RPBE predicts that the V$_{\mathrm{Co}}$-Ta$_{\mathrm{i}}$ complex in CoSi$_{2}$ (Fm$\bar{3}$m, cubic) (in a hole beside the vacant site) (remark: not checked against measurements; probably only metastable against splitting into two defects) has a formation energy relative to that of off-center Ta on Co's site of -0.38 eV, a formation energy relative to the most stable Ta site in the extreme Co-rich limit, where a native defect has zero formation energy of 1.57 eV, a formation energy relative to the most stable Ta site in the extreme Si-rich limit, where a native defect has zero formation energy of 0.61 eV and a formation energy relative to the most stable Ta site, at the midpoint of the chemical potential range of 1.06 eV.